- initially bare NiAl(110), after adsorbing 17.3 S per nm², reaction 1/2 S2(g) → S(surface), 0.92 nm² cell: rev-vdW-DF2//r2SCAN+rVV10 (remark: r2SCAN+rVV10 missed its lab check; a rebuilt layer, which a real surface needn't reach; r2SCAN+rVV10's magnetism here may be an artefact) average reaction energy from zero to this coverage -1.87 eV, average reaction energy from 13.0 per nm² to this coverage -1.83 eV